At the r2SCAN+rVV10 with HSE06 band edges level, TbMg(100) on a Sc$_2$Si$_2$O$_7$(110) substrate (remark: this method failed a lab check: a barrier's change between two metals on one substrate; 4f levels left out) shows an E$_c$ − E$_F$ at the interface of 0.70 eV and an E$_F$ − E$_v$ at the interface of 5.68 eV. At the r2SCAN with HSE06 band edges level, Si(100) with a HfSi overlayer, with segregated C (remark: this method failed its lab check) shows an E$_c$ − E$_F$ at the interface of 0.49 eV and an E$_F$ − E$_v$ at the interface of 0.63 eV. According to r2SCAN with HSE06 band edges, BP(001) with a Re overlayer (remark: this method failed a lab check: a barrier's change between two contacts on one III–V crystal; this method failed a lab check: a barrier's change between two nitrides or other such compounds on Si or Ge) has an E$_c$ − E$_F$ at the interface of 1.11 eV and an E$_F$ − E$_v$ at the interface of 0.84 eV. According to r2SCAN+rVV10 with HSE06 band edges, In(101) on In$_2$O$_3$(11$\bar{2}$0) (corundum structure) has an E$_c$ − E$_F$ at the interface of -0.68 eV. According to r2SCAN+rVV10 with HSE06 band edges, PtIn$_2$(111) on a LiZnP(110) substrate (remark: this method failed a lab check: a barrier's change between two metals on one substrate) has an E$_c$ − E$_F$ at the interface of 1.15 eV and an E$_F$ − E$_v$ at the interface of 0.70 eV. According to r2SCAN with HSE06 band edges, 4H-SiC(000$\bar{1}$) with a TaC overlayer (remark: this method failed its lab check) has an E$_c$ − E$_F$ at the interface of 0.30 eV and an E$_F$ − E$_v$ at the interface of 2.84 eV. At the r2SCAN with HSE06 band edges level, 3C-SiC(110) with a ZrZn$_2$ overlayer (remark: this method failed its lab check) shows an E$_c$ − E$_F$ at the interface of 0.58 eV and an E$_F$ − E$_v$ at the interface of 1.64 eV. At the r2SCAN+rVV10 with HSE06 band edges level, Pm-3m HoHg(100) on P63mc CdSe(11-20) (remark: this method failed a lab check: a barrier's change between two metals on one substrate; 4f levels left out) shows an E$_c$ − E$_F$ at the interface of -0.36 eV and an E$_F$ − E$_v$ at the interface of 1.82 eV. At the r2SCAN with hybrid band edges level, amorphous Y$_{0.8}$Ta$_{0.2}$O$_{1.7}$ on GaN (remark: a learned potential made the glass; this method failed a lab check: barrier for electrons) shows a CBO (Y$_{0.8}$Ta$_{0.2}$O$_{1.7}$ minus GaN) of 1.481 eV. At the r2SCAN+rVV10 with HSE06 band edges level, hexagonal La(0001) on a TiO$_2$(110) [P4$_2$/mnm] substrate (remark: this method failed a lab check: a barrier's change between two metals on one substrate) shows an E$_c$ − E$_F$ at the interface of 0.38 eV and an E$_F$ − E$_v$ at the interface of 2.99 eV. At the r2SCAN with HSE06 band edges level, ZnO(000$\bar{1}$) with a CoPt$_3$ overlayer (remark: this method failed its lab check) shows an E$_c$ − E$_F$ at the interface of 0.45 eV and an E$_F$ − E$_v$ at the interface of 2.05 eV. According to r2SCAN+rVV10 with HSE06 band edges, La(001) on La$_2$O$_3$(0001) (A-type sesquioxide type) has an E$_c$ − E$_F$ at the interface of 0.79 eV. At the r2SCAN+rVV10 with HSE06 band edges level, hexagonal La(0001) on a BaMg$_2$Sb$_2$(0001) substrate (remark: this method failed a lab check: a barrier's change between two metals on one substrate) shows an E$_c$ − E$_F$ at the interface of 0.21 eV and an E$_F$ − E$_v$ at the interface of 0.95 eV. According to r2SCAN with HSE06 band edges, AlN(10$\bar{1}$0) with a Sc$_3$CoC$_4$ overlayer (remark: this method failed its lab check) has an E$_c$ − E$_F$ at the interface of 2.52 eV and an E$_F$ − E$_v$ at the interface of 3.09 eV. According to r2SCAN+rVV10 with HSE06 band edges, Ir(001) on KBr(001) (rock salt type) has an E$_c$ − E$_F$ at the interface of 2.76 eV. At the r2SCAN with HSE06 band edges level, ZnTe(001) with a GdSi overlayer (remark: this method failed a lab check: a barrier's change between two contacts on one III–V crystal; this method failed a lab check: a barrier's change between two nitrides or other such compounds on Si or Ge; 4f levels left out) shows an E$_c$ − E$_F$ at the interface of 1.00 eV and an E$_F$ − E$_v$ at the interface of 0.96 eV. According to r²SCAN, S_(Ge,Si) at the C49-TiSi$_2$(010)/Si$_{0.5}$Ge$_{0.5}$(001) interface (impurity sheet density 1.62×10¹⁴ cm⁻²) (remark: a nearly equal site gives another shift; a lone dopant may differ; an idealized interface; this method failed its lab check) has a Schottky barrier height for electrons of 0.34 eV and a p-type Schottky barrier height of 0.25 eV. According to r2SCAN with HSE06 band edges, 4H-SiC(0001) with a Ti$_3$Ga overlayer (remark: this method failed its lab check) has an E$_c$ − E$_F$ at the interface of 1.06 eV and an E$_F$ − E$_v$ at the interface of 2.08 eV. According to r2SCAN+rVV10 with HSE06 band edges, Au(001) on LiNbO$_3$(11$\bar{2}$0) (lithium niobate type) has an E$_c$ − E$_F$ at the interface of 1.07 eV. According to r2SCAN+rVV10 with HSE06 band edges, TiAl(101) on a CaO(100) substrate (remark: this method failed a lab check: a barrier's change between two metals on one substrate) has an E$_c$ − E$_F$ at the interface of 1.68 eV and an E$_F$ − E$_v$ at the interface of 3.64 eV. At the r2SCAN with HSE06 band edges level, AlGaAs$_2$(001) with a GdSi overlayer (remark: this method failed a lab check: a barrier's change between two contacts on one III–V crystal; this method failed a lab check: a barrier's change between two nitrides or other such compounds on Si or Ge; 4f levels left out) shows an E$_c$ − E$_F$ at the interface of 0.67 eV and an E$_F$ − E$_v$ at the interface of 1.07 eV. At the r2SCAN+rVV10 with HSE06 band edges level, Ru$_2$Si(001) on a Ta$_3$N$_5$(001) substrate (remark: this method failed a lab check: a barrier's change between two metals on one substrate) shows an E$_c$ − E$_F$ at the interface of 0.32 eV and an E$_F$ − E$_v$ at the interface of 1.91 eV. According to r2SCAN+rVV10 with HSE06 band edges, Cd(0001) on Si-terminated La$_2$SiO$_5$(010) (X1 oxyorthosilicate type) has an E$_c$ − E$_F$ at the interface of 2.21 eV. According to r2SCAN with HSE06 band edges, diamond(100) with a ZrRu overlayer (remark: this method failed its lab check) has an E$_c$ − E$_F$ at the interface of 4.42 eV and an E$_F$ − E$_v$ at the interface of 0.88 eV.